First-principles data

| crystal | system | functional | remark | free energy of reaction (each gas at 1 bar, 25 °C) [eV] | free energy of reaction (each gas at 1 bar, 400 °C) [eV] | free energy of reaction (each gas at 1 bar, 900 °C) [eV] |
|---|---|---|---|---|---|---|
| glassy ZnSnO3 | reaction Sn-O + H2O → Sn-OH + H-O of one molecule with one Sn-O bond, at one 2.29 Å bond picked for a low product, with the attacked Sn bonded to 6 O, and the leaving O to 2 Zn and 2 Sn at angles of 97°, 102° and 133° to the bond | r2SCAN+rVV10 | this method missed its lab check on reaction energies; a learned potential made the glass; other bonds change too; the search is unsure in glasses with a metal; the attacked bond doesn't fully break | 0.12 | 0.79 | 1.64 |
| glassy Si4O5N2 | reaction Si-N + HBr → Si-Br + H-N of one molecule with one Si-N bond, at one 1.62 Å bond picked for a low transition state, with the attacked Si bonded to 4 N, and the leaving N to 2 Si at an angle of 142° to the bond | r2SCAN+rVV10 | this method missed its lab check on reaction energies; a learned potential made the glass; the attacked bond doesn't fully break | -0.09 | 0.52 | 1.31 |
| amorphous Zr2Al2O7 | reaction Zr-O + H2 → Zr-H + H-O of one molecule with one Zr-O bond, at one 2 Å bond picked for a low product, with the attacked Zr bonded to 6 O, and the leaving O to 3 Zr at angles of 103° and 126° to the bond | r2SCAN+rVV10 | this method missed its lab check on reaction energies; a learned potential made the glass; other bonds change too; the search is unsure in glasses with a metal; the attacked bond doesn't fully break | 1.08 | 1.60 | 2.31 |
| amorphous Al3O3N | reaction Al-N + H2 → Al-H + H-N of one molecule with one Al-N bond, at one 1.92 Å bond picked for a low transition state, with the attacked Al bonded to 1 O and 3 N, and the leaving N to 4 Al at angles of 101°, 106° and 133° to the bond | r2SCAN+rVV10 | this method missed its lab check on reaction energies; a learned potential made the glass; other bonds change too; the search is unsure in glasses with a metal | 1.05 | 1.57 | 2.26 |
| glassy MgSiO3 | reaction Si-O + H2 → Si-H + H-O of one molecule with one Si-O bond, at one 1.56 Å bond picked for a low transition state, with the attacked Si bonded to 4 O, and the leaving O to 1 Si and 1 Mg at an angle of 144° to the bond | r2SCAN+rVV10 | this method missed its lab check on reaction energies; a learned potential made the glass; the search is unsure in glasses with a metal; the attacked bond doesn't fully break | 1.81 | 2.29 | 2.93 |